DFT results

DFT (PBEsol) gives Cd2Hg2SSe3 (Pm) an average distance from Hg to its 4 nearest neighbors of 2.635 Å.

DFT (PBEsol) predicts that monoclinic MgCd2Hg3O6 (Cm) has an average distance from Hg to its 4 nearest neighbors of 2.259 Å.